Simulation summary

[ωB97M-V//r2SCAN+rVV10] stepped H-terminated 4H-SiC(0001̄) surface with bilayer-high steps, reaction Al(CH3)3(g) + H* → Al(CH3)2* + CH4(g) (exchange with a surface group; the two bonds swap partners) at a surface Si atom at a step's edge, cell cross-section 2.62 nm² parallel to the surface (remark: not checked against measurements): surface reaction barrier from the adsorbed reactant, E_act = 2.10 eV, apparent activation energy (TS relative to the separated reactants) = 1.34 eV, reverse barrier height with respect to the products in their adsorbed state = 1.65 eV, maximum uphill energy along the full pathway through desorption, from any state to any later one = 2.10 eV
[HSE06-D3(BJ)//r2SCAN+rVV10] amorphous SiO2 with 4.1 OH per nm², reaction O-H* + ZrCp(NMe2)3 → O-Zr(NMe2)3* + CpH (ZrCp(NMe2)3 = (cyclopentadienyl)tris(dimethylamido)zirconium), 1.45 nm² cell (remark: r2SCAN+rVV10 missed its lab check on barriers; a lower path may exist; one patch of a glass that a learned potential made; the saddle may be that of another motion; the slab has a lower form): E_TS − E_IS, with the adsorbed state as initial state (IS) = 1.43 eV, apparent barrier (transition state vs. separated reactants) = 0.04 eV